Computed values

Q: What does GGA-PBEsol give for Heusler AlRu<sub>2</sub>Nb (uniaxial [111] strain of +1.5%)?
A: The density of states within about 0.2 eV of the Fermi level is 0.078 states/eV per atom, the energy relative to the unstrained cell is 2.935 meV/atom and the uniaxial stress, positive in tension is 4.379 GPa.

Task: estimate the LDA result for Mo3Ni in Pm-3n.
Answer: density of states within about 0.2 eV of the Fermi level 0.999 states/eV per atom

Task: estimate the r²SCAN result for tetragonal ordered GeAs<sub>0.25</sub>P<sub>0.75</sub> in No. 107 (under an applied pressure of 9 GPa).
Answer: density of states within about 0.2 eV of the Fermi level 0.178 states/eV per atom

Task: estimate the r2SCAN+rVV10 result for trigonal Sc<sub>3</sub>C<sub>2</sub> in No. 164 (under an applied pressure of 15 GPa).
Answer: density of states within about 0.2 eV of the Fermi level 0.260 states/eV per atom